Calculated properties

formula, symmetry, theory, lightness (L*), a* (CIELAB colour), b* (CIELAB color), chroma (C*_ab)
YHf2Ru3, P4/mmm, r2SCAN, 75, 2, 7, 7
Na4Si23, Pm-3n, r2SCAN, 65, -4, -9, 10
La2CeYN4, P2/m, r2SCAN, 57, -4, -3, 5
Ba2Pd3Ga5, Ibam, r2SCAN, 81, -1, 14, 14
Rh5Zn, P4/mmm, r2SCAN, 90, 0.00, 3, 3
TaTe4 (tantalum tetratelluride), P4/mcc, r2SCAN+rVV10, 72, -1, 0.00, 1
Rh2AuGa2, P4/mbm, r2SCAN, 76, 3, 12, 12
Cr2O3F, Imma, r2SCAN+U, 42, 1, -8, 8
YRhCuGe2, I-4m2, r2SCAN, 70, 2, 3, 4
Ca2Ir3ZnGe4, P-4m2, r2SCAN, 78, 9, 8, 12
TiCoPd2, P4/mmm, r2SCAN, 86, -4, 4, 5
BaAlGe, P63/mmc, r2SCAN, 70, -2, 7, 7
TaPd12Zn3, P4/mmm, r2SCAN, 85, -4, 9, 10
Mg3Cu4Ga2, C2/m, r2SCAN, 88, 1, 14, 14
BaYPt2P2, P-3m1, r2SCAN, 71, -2, 17, 17
GaSiTe4, I-4, r2SCAN+rVV10, 61, -4, -5, 6
Mg12In3Al, P4/mmm, r2SCAN, 93, 1, -1, 2
Ta2Rh3Pt3, Pmmm, r2SCAN, 82, 0.00, 1, 1
Zr2TiInN, P4/mmm, r2SCAN, 77, 1, -4, 4
Ba2Sr2Au, P4/mmm, r2SCAN, 81, 5, 8, 9
ScHfRhIr, F-43m, r2SCAN, 68, 8, 7, 11
Ca3Ag2Au, P4/mmm, r2SCAN, 81, 3, 9, 9
YNi2Sn, P63/mmc, r2SCAN, 74, 3, 10, 11
Mg14GaSb, Amm2, r2SCAN, 94, 0.00, 0.00, 0.00